PH3 adsorbed on AlN(10-10) with one OH on each top Al and one H on each top N, molecularly adsorbed at 1.08 per nm² by r2SCAN+rVV10 (remark: the surface is metastable, as it has a lower form) → surface deformation energy 0.02 eV, molecular deformation energy on adsorption 0.00 eV, ΔE_int of the deformed adsorbate and slab -0.33 eV, E_ads,nl (nonlocal dispersion part of the adsorption energy) -0.16 eV, change in zero-point vibrational energy on adsorption 0.05 eV, highest-frequency harmonic mode of the adsorbate 2412 1/cm